Computed values

Os [P63/mmc], In on Os's site by optB86b-vdW on r2SCAN geometries (remark: not checked against measurements) -> heat of solution of In from bulk indium 2.13 eV
O vacancy in amorphous In-Ga-Sn-Zn oxide (In:Ga:Sn:Zn = 2:1:1:2), average over sites by HSE06 (relaxed in HSE06) (remark: a learned potential made the glass; probably too shallow; leaves out levels buried in the valence band, so may be too shallow; some of its traps are shallow in r2SCAN, and may ionise in a larger cell) -> ε_def − E_CBM (occupied Kohn-Sham level), q = 0 -1.22 eV